Computed values

Mg₃SiSe₄I₂ [No. 62] by r2SCAN => volumetric mass density 4.21 g/cm³, energy relative to the most stable decomposition products 37 meV/atom, cohesive energy 3.33 eV/atom
alpha-LiGaO₂ by r2SCAN => volumetric mass density 5.13 g/cm³, energy relative to the most stable decomposition products 38 meV/atom, cohesive energy 4.70 eV/atom [measured: LiGaO2 (orthorhombic, point group mm2, Pna21): density 4.187 g/cm³ (single crystal)]
K₃NiO₂(SeO₃) [No. 2] by r2SCAN+U => volumetric mass density 2.87 g/cm³, energy relative to the most stable decomposition products 90 meV/atom
W₂P [No. 129], spin-unpolarized by PBE => volumetric mass density 14.84 g/cm³, cohesive energy 6.90 eV/atom, density of states at the Fermi level 0.45 per eV per atom
KNiCrF₆ [No. 131] by PBE => volumetric mass density 3.50 g/cm³, cohesive energy 4.23 eV/atom
TiMn₆Ge₆ [No. 71] by PBE => volumetric mass density 7.44 g/cm³, energy relative to the most stable decomposition products 17 meV/atom, cohesive energy 4.15 eV/atom, density of states at the Fermi level 0.45 per eV per atom
CuInCl₄ [No. 112] by r2SCAN => volumetric mass density 3.32 g/cm³, cohesive energy 2.98 eV/atom
Ta₃IrB₆ [No. 11], spin-unpolarized by PBE => volumetric mass density 13.39 g/cm³, cohesive energy 7.47 eV/atom, density of states at the Fermi level 0.33 per eV per atom